First-principles data

r2SCAN predicts that orthorhombic TmNiIn4 (Cmcm) has a rigidity modulus of 35 GPa and a Young modulus of 91 GPa. HSE06 predicts that AgPb27Ti2O33 (P1) has a calculated band gap Eg of 1.33 eV. r2SCAN+U+rVV10 gives orthorhombic TiVO4 (C2221) a net spin moment of 0.17 μB/atom. r2SCAN gives the (20-1) surface of CrRh2Te4 (C2/m) a specific surface energy of 0.34 J m-2. r2SCAN gives cubic PbSn7 (110) (P-43m) a work function φ of 4.11 eV. r2SCAN predicts that the (104) surface of Fe3CoAl4 (P4/mmm) has an Ead of Cl using r²SCAN of -1.538 eV. r2SCAN gives tetragonal Sr3Mn2O7 (I4/mmm) a mass per unit volume of 5.59 g/cm3, an E_hull (compound itself excluded from the hull) of 13 meV atom⁻¹ and an energy of cohesion of 5.35 eV atom⁻¹. r2SCAN (on a learned potential's structures, which DFT didn't relax again where its forces were small, with any size correction from that potential's own relaxations) predicts that monoclinic MgB2O4 (P21/c) (ion: Cu, by: interstitial, directions: 1) has a diffusion barrier of interstitial copper along the most favourable path of 2.069 eV. r2SCAN predicts that Ca2Zn2As3 (C2/m) has a rigidity modulus of 38 GPa and a Young modulus of 94 GPa. r2SCAN gives triclinic Bi7Ta3O18 (02-1) (P1) a specific surface energy of 0.75 J m-2. r2SCAN+U, with HSE06's ε∞ predicts that triclinic Co3Ga4(PO4)6 (P-1) has a static dielectric constant κ of 8.4. r2SCAN+D4 predicts that rhombohedral Sb2Te2S (R-3m) has a B0 of 29 GPa.